Calculated properties

transition-state theory on r2SCAN+rVV10 predicts that a single Mo adatom on Cu(111) with Ti in a quarter of its top layer (remark: not checked against measurements; the program warned about an electronic state; the added element's arrangement is assumed) has a rate constant k_hop(25 °C) per path, easiest direction of 2.9e+07 s⁻¹, a rate constant k_hop(100 °C) per path, easiest direction of 3.3e+08 s⁻¹, a rate constant k_hop(250 °C) per path, easiest direction of 5.5e+09 s⁻¹ and a rate constant k_hop(400 °C) per path, easiest direction of 2.6e+10 s⁻¹.